compound	symmetry	theory	mean atomic volume [Å³ per atom]
ordered Hf1.5Zr1.5ZnO	Cm	DFT-r2SCAN	16.5
BaMgPb	P4/nmm	PET-OMAD-S (machine-learned potential)	33.1
Zr-Pt compound ZrPt8	I4/mmm	DFT-PBEsol	15.4
titanium cobalt phosphide TiCo2P2	I4/mmm	SevenNet-0 (machine-learned potential)	12.2
Mg-Sc-Ru compound MgSc3Ru2	P4/mmm	PET-MAD-S 1.6 (machine-learned potential)	18.9
Sc3Zn4SnSi	P-6	MACE-MPA-0 (machine-learned potential)	18.1
hafnium titanium tin sulfide HfTiSnS6	R3	r²SCAN+D3(BJ)	21.7
Pd-Rh-Ru compound PdRhRu12	P2/m	DFT-PBEsol	13.5